Computed values

At the r²SCAN level, ScHfPd4 (space group #12) shows an average QTAIM charge of Sc of 1.64 e, an average QTAIM charge of Hf of 1.76 e and an average QTAIM charge of Pd of -0.85 e.